First-principles data

crystal, symmetry, system, method, remark, result
inward diffusion of B at the Rh(110) surface, -, "1.6 B atoms/nm², from its most stable site on the surface to that up to 2.15 Å deep", rev-vdW-DF2 + harmonic transition-state theory, not checked against measurements, log10 of the rate coefficient in 1/s at 200 °C 6.1; log10 of the rate coefficient in 1/s at 300 °C 7.3; log10 of the rate coefficient in 1/s at 400 °C 8.1
orthorhombic (Pca2_1) Hf0.5Zr0.5O2(001) ferroelectric capacitor with O-terminated RuO2(100) electrodes at zero bias, -, "8 cation planes thick, ordered alloy, rutile RuO2 strained to fit the film, abrupt single-domain model, polarization counted from cubic fluorite, with 1/2 O added for each outermost cation at its top interface, polarized toward the top interface", r2SCAN+rVV10, not checked against measurements; sensitive to spin in the reference capacitor; the reference film became distorted at an interface, change in conduction band offset at the top electrode relative to the stoichiometric interface 1.95 eV
Si, Fd-3m, "V on Si's site at the perfect 60° dislocation, Burgers vector 1/2⟨110⟩, line along ⟨110⟩, glide plane (111), core structure: glide set, with a 5/7 ring and its core atoms paired along the line, one defect per 15.4 Å of line", r2SCAN, this method missed its lab check; the clean dislocation would itself be charged, "binding energy to the dislocation (positive = attractive) for a mid-gap Fermi level, charge state 0 at the core and -1 in the bulk 1.24 eV"
"initially bare monoclinic HfO2(-111), then modified (added HBr: 0.8 per nm²)", -, "recoil ejection of H from the surface, kick along the outward normal to the H atom, which has 1 H-O bond to the surface and lies 0.39 Å below the highest atom, 1.31 nm² cell at 0 K", RPBE on r2SCAN geometries, not checked against measurements, single-point removal energy of neutral H with no geometry optimization 4.86 eV
gaseous TaH2F3, -, name: trifluorodihydridotantalum, G0W0@ωB97X-D3(BJ)//ωB97X-D3(BJ), not checked against measurements, "ionization energy of occupied level 1, counted from the highest, degenerate levels grouped 12.0 eV; ionization energy of occupied level 2, counted from the highest, degenerate levels grouped 13.4 eV; ionization energy of occupied level 3, counted from the highest, degenerate levels grouped 15.5 eV; ionization energy of occupied level 4, counted from the highest, degenerate levels grouped 15.7 eV; ionization energy of occupied level 5, counted from the highest, degenerate levels grouped 16.2 eV; ionization energy of occupied level 6, counted from the highest, degenerate levels grouped 16.5 eV"
tetragonal SrTiO3, I4/mcm, "Tc on Ti's site, charge +2, spin 1/2, about C1 symmetry, nucleus: Ti with 6 O at 1.89 to 2.01 Å, 3.94 Å from the atom with the most spin", HSE06, hardly checked against measurements for such a metal; some of the distortion may be the host's own, isotropic part of the ⁴⁷Ti hyperfine tensor 0.87 MHz; dipolar hyperfine constant T for ⁴⁷Ti (A∥ = a_iso + 2T) 0.07 MHz
ordered Hf0.5Zr0.5O2, Pc, "lanthanum-for-zirconium substitution paired with a fluorine-for-oxygen substitution, polar orthorhombic phase, Hf and Zr in alternate (001) planes, charge +1, spin 1/2, on the O site with 2 Hf and 1 Zr at a mean 2.11 Å, about C1 symmetry, nucleus: Hf with 7 O at 2.02 to 2.27 Å, 4.02 Å from the atom with the most spin", r2SCAN on HSE06 geometries, "a lower, rearranged state exists", atomic spin population (Voronoi partitioning) 0.007 electrons
polar Pca2₁ Hf0.5Zr0.5O2 containing Sr on 3.12% of cation sites together with compensating O-site vacancies on 1.56% of O sites, -, "+3% biaxial strain relative to the polar phase's (111) plane, lowest-energy orientation for this phase, one Zr16Hf15SrO63 SQS cell", PBEsol, not checked against measurements, ΔE relative to the polar Pca2_1 film 0.0 meV per formula unit
hafnium(III) nitride (HfN), Fm-3m, "V_N–P complex, P coordinated by 6 Hf, vacancy formation energy included, P from PH3 releasing H2, removed N referenced to elemental N", PBEsol on rescaled r2SCAN geometries, not checked against measurements, solution energy E_sol excluding zero-point energy 3.71 eV; dissolution energy with r2SCAN zero-point correction 3.56 eV
5-atom Pd cluster on TiN(111) terminated by a complete O layer at the positions of the next N layer, -, most stable horizontal arrangement, r2SCAN+rVV10, an idealized termination, "closest Pd···Pd contact within the cluster 2.60 angstrom; closest contact with a surface O atom 2.09 angstrom; net atomic charge summed over the cluster, Bader method 1.08 e; net Hirshfeld spin moment of the cluster 2.9 μ_B; cluster–support adhesion energy, E_adh (gas-phase cluster fixed in the adsorbed geometry as reference, positive for binding) 3.45 eV"
a-InGaZnO (In:Ga:Zn = 2:1:3), -, "O atom (bonded to 1 In, 1 Ga and 1 Zn at 1.82 to 2.09 Å), quenched sample no. 7, free of defects", HSE06 on r2SCAN geometries, such values missed their lab check; a learned potential made the glass, C_Q (e²qQ/h) of ¹⁷O 5.06 MHz
the aqueous cleavage of the Si-N bond of Si(NHSiH3)(NH2)2-NH2 (a cluster model of silicon nitride) by HO2⁻ (keeping its O-O bond), -, "3 further explicit waters, etchant at 1 mol/L, associative path", ωB97M-V/SMD//B3LYP-D4, this method missed its lab check; ωB97M-V's Si-N barriers are far below those from measured etch rates, gas-phase electronic contribution to ΔG‡ at 25 °C -73.1 kJ mol⁻¹; implicit solvation term in ΔG‡ (25 °C) 50.5 kJ mol⁻¹; ZPE contribution to ΔG‡ at 25 °C 9.3 kJ mol⁻¹; thermal enthalpy contribution to the Gibbs free energy of activation at 25 °C -0.8 kJ mol⁻¹; entropic contribution (−TΔS‡) to the Gibbs free energy of activation at 25 °C 53.0 kJ mol⁻¹
amorphous In-Zn-O with In:Zn = 1:2, -, "O atom (bonded to 1 In and 3 Zn; 2.98 Å from the defect) at an O vacancy holding one H (charge +1; as H on metal; the missing O was bonded to 1 In and 3 Zn; nearest metals Zn at 1.9 Å, Zn at 1.9 Å, In at 2.4 Å, Zn at 2.8 Å and In at 3.0 Å)", HSE06 on r2SCAN geometries, such values missed their lab check; a learned potential made the glass; includes a lasting rearrangement of the glass, C_Q (e²qQ/h) of ¹⁷O -2.17 MHz
gaseous SiF3Cl, -, name: chlorotrifluorosilane, G0W0@ωB97X-D3(BJ)//ωB97X-D3(BJ), -, "ionization energy of occupied level 1, counted from the highest, degenerate levels grouped 13.4 eV; ionization energy of occupied level 2, counted from the highest, degenerate levels grouped 15.4 eV; ionization energy of occupied level 3, counted from the highest, degenerate levels grouped 16.2 eV; ionization energy of occupied level 4, counted from the highest, degenerate levels grouped 16.8 eV; ionization energy of occupied level 5, counted from the highest, degenerate levels grouped 17.4 eV; ionization energy of occupied level 6, counted from the highest, degenerate levels grouped 18.2 eV"
amorphous Ga2O3, -, "O atom (bonded to 3 Ga; 2.75 Å from the defect) at interstitial H (charge +1; as a hydroxyl; nearest metals Ga at 2.4 Å, Ga at 2.4 Å, Ga at 2.6 Å, Ga at 2.7 Å and Ga at 3.4 Å)", HSE06 on r2SCAN geometries, such values missed their lab check; a learned potential made the glass, C_Q (e²qQ/h) of ¹⁷O 6.42 MHz
α-quartz SiO2(10-10) with 7.6 vicinal silanols per nm², -, "band of the Si-O stretch of OH bonded to Si (one mode per cell) at the reacting site before the step O-H* + SiMe3(NMe2) → O-SiMe3* + HNMe2, 1.3 nm² cell", rev-vdW-DF2, "not checked against measurements; less sure, as it couples to atoms that were held", infrared intensity per cell for polarization perpendicular to the surface 40 km/mol